DFT results

| crystal | space group | case | functional | result |
|---|---|---|---|---|
| Si₃C | R3̄m, no. 166 | - | r²SCAN | frequency of the lowest Γ-point optical mode (negative values denote imaginary frequencies) 94.09 1/cm |
| CaHfO3 | R3c | - | SevenNet-0+D3(BJ) (machine-learned potential) | frequency of the lowest Γ-point optical mode (negative values denote imaginary frequencies) 149.0 1/cm |
| Sn₂S₃ | R3̄m, no. 166 | - | rVV10 | frequency of the lowest Γ-point optical mode (negative values denote imaginary frequencies) 25.70 1/cm |
| TiRh₄Al₃ | I4/mmm, no. 139 | - | GGA-PBEsol | frequency of the lowest Γ-point optical mode (negative values denote imaginary frequencies) 137.4 1/cm |
| FeCo2Ga | Fm-3m | - | GGA-PBEsol | frequency of the lowest Γ-point optical mode (negative values denote imaginary frequencies) 220.0 1/cm |
| ordered AuAlSe₀.₅S₁.₅ | Cm, no. 8 | - | GGA-PBEsol | frequency of the lowest Γ-point optical mode (negative values denote imaginary frequencies) 50.77 1/cm; average electronic part of the relative permittivity 6.890; direction-averaged n(0) 2.625 |
| YGaH6 | R-3m | - | HSE06 | frequency of the lowest Γ-point optical mode (negative values denote imaginary frequencies) -517.9 1/cm |
| Sc2Ru3Al | Cmmm | - | PET-MAD-S 1.6 (machine-learned potential) | frequency of the lowest Γ-point optical mode (negative values denote imaginary frequencies) 107.0 1/cm |
| In2Ge2ScGaS6 | C2 | - | GGA-PBEsol | frequency of the lowest Γ-point optical mode (negative values denote imaginary frequencies) -91.71 1/cm |
| CdBe₃Se₃Te | R3m, no. 160 | - | SevenNet-l3i5 (machine-learned potential) | frequency of the lowest Γ-point optical mode (negative values denote imaginary frequencies) 68.04 1/cm |
| AlRhF₆ | R3̄, no. 148 | +1.5% uniaxial strain along [1-100] | r²SCAN | frequency of the lowest Γ-point optical mode (negative values denote imaginary frequencies) 164.9 1/cm; average electronic part of the relative permittivity 2.675; direction-averaged n(0) 1.635 |
| CsCdP | P6₃/mmc, no. 194 | - | LDA | frequency of the lowest Γ-point optical mode (negative values denote imaginary frequencies) 43.91 1/cm |
| TiPd₄ | I4/m, no. 87 | - | EAM (force field) | frequency of the lowest Γ-point optical mode (negative values denote imaginary frequencies) 116.6 1/cm |
| TlZnF₃ | Pm3̄m, no. 221 | - | r²SCAN | frequency of the lowest Γ-point optical mode (negative values denote imaginary frequencies) 80.40 1/cm; κl,avg (300 K) 2.119 W/mK; average lattice thermal conductivity of the isotopically pure crystal at 300 K 2.127 W/mK |
| Hf₂PbC MAX phase | - | +0.75% biaxial strain in the (0001) plane | GGA-PBEsol | frequency of the lowest Γ-point optical mode (negative values denote imaginary frequencies) 45.41 1/cm |
| La3YO | Pm-3m | at 1 GPa | LDA | frequency of the lowest Γ-point optical mode (negative values denote imaginary frequencies) 91.55 1/cm |
| tetragonal YC₂ | - | +2% uniaxial strain along [110] | r²SCAN | frequency of the lowest Γ-point optical mode (negative values denote imaginary frequencies) 291.8 1/cm |
| wurtzite MgSe | P63mc | -1.5% biaxial strain in the (10-10) plane | BLYP | frequency of the lowest Γ-point optical mode (negative values denote imaginary frequencies) 63.55 1/cm |
| BaMgGa₃ | I4̄m2, no. 119 | - | r²SCAN | frequency of the lowest Γ-point optical mode (negative values denote imaginary frequencies) 82.97 1/cm |
| Ca₂PtGaO₆ | R3̄, no. 148 | at 4 GPa | r²SCAN | frequency of the lowest Γ-point optical mode (negative values denote imaginary frequencies) 62.57 1/cm |
| BaPt₃ | R3̄m, no. 166 | -3% uniaxial strain along [11-20] | HSE06 | frequency of the lowest Γ-point optical mode (negative values denote imaginary frequencies) 24.25 1/cm |
| TaPt | Cmcm | - | BEEF-vdW | frequency of the lowest Γ-point optical mode (negative values denote imaginary frequencies) 83.51 1/cm |
| PtNi2Si4 | R-3m | at 3 GPa | r²SCAN | frequency of the lowest Γ-point optical mode (negative values denote imaginary frequencies) 73.51 1/cm |
| MoPt2-type VNi₂ | - | -0.8% biaxial strain in the (001) plane | HSE06 | frequency of the lowest Γ-point optical mode (negative values denote imaginary frequencies) 189.5 1/cm |